formula	system	functional	lowest CO ligand spin population (Hirshfeld)	highest CO ligand spin population (Hirshfeld)
gaseous Mo(C2H4)(CO)2⁻	doublet, anion of: dicarbonyl(ethylene)molybdenum	ωB97X-D3(BJ)	-0.01	0.28
gaseous Mo(C2Me2)(CO)4⁻	doublet, anion of: (2-butyne)tetracarbonylmolybdenum	ωB97X-D3(BJ)	-0.03	0.30
gaseous RhCl(CO)3⁻	doublet, anion of: tricarbonylchlororhodium	ωB97X-D3(BJ)	0.13	0.21
gaseous CoI(CO)3⁻	doublet, anion of: tricarbonyliodocobalt	ωB97X-D3(BJ)	-0.04	-0.01
gaseous RuMe(CO)2	name: dicarbonyl(methyl)ruthenium	ωB97X-D3(BJ)	-0.01	0.01
gaseous Mo(C4H6)(CO)3⁺	doublet, cation of: (butadiene)tricarbonylmolybdenum	ωB97X-D3(BJ)	0.04	0.16
gaseous FeCl(CO)3⁺	quintet, cation of: tricarbonylchloroiron	ωB97X-D3(BJ)	0.05	0.06
gaseous Ni(C2H4)(CO)3⁺	doublet, cation of: tricarbonyl(ethylene)nickel	ωB97X-D3(BJ)	0.00	0.03